Calculated properties

compound  case  theory  remark  result
gaseous MoBr2(CO)4  name: dibromotetracarbonylmolybdenum  ωB97M-V//ωB97X-D3(BJ)  -  Mo 4d share of the extra electron's orbital in the relaxed anion 55 %; Br 4p share of the extra electron's orbital in the relaxed anion 19 %; O 2p share of the extra electron's orbital in the relaxed anion 13 %; C 2p share of the extra electron's orbital in the relaxed anion 10 %; root-mean-square radius of the extra electron's orbital in the relaxed anion 2.1 Å
amorphous phase of Al2O3  reaction Al-O + CH3OH → Al-OCH3 + H-O of one molecule with one Al-O bond, at one 1.77 Å bond picked as typical, with the attacked Al bonded to 5 O, and the leaving O to 3 Al at angles of 127° and 130° to the bond  r2SCAN+rVV10  a learned potential made the glass; other bonds change too; the molecule splits at another bond first  zero-point correction to the reaction energy (from the free gas and the empty glass) 0.16 eV
gas-phase reaction Al(CH3)3 + Si(NH2)(OSiH3)3 → Al(CH3)2(NH2) + Si(CH3)(OSiH3)3  second reactant: a molecular model of an amino group on oxide; surface modeled: silicon oxynitride  transition-state theory with Eckart tunneling on ωB97M-V//ωB97X-D3(BJ)  not checked against measurements  log10 of the rate constant in cm³ molecule⁻¹ s⁻¹ (100 °C, high-pressure limit) -21.7; log10 of the rate constant in cm³ molecule⁻¹ s⁻¹ (200 °C, high-pressure limit) -20.8; log10 of the rate constant in cm³ molecule⁻¹ s⁻¹ (300 °C, high-pressure limit) -20.1; log10 of the rate constant in cm³ molecule⁻¹ s⁻¹ (400 °C, high-pressure limit) -19.7
P42/nmc-phase ZrO2 whose cation sites are 6.25% Y and whose O sites are 1.56% vacant, the vacancies compensating the dopant  clamped to the polar phase's (111) plane at +1% biaxial strain, in its own lowest orientation, one quasi-random Zr30Y2O63 cell  r2SCAN+rVV10  -  volume per cation site 34.13 Å³; mean in-plane stress (positive if tensile) 2.6 GPa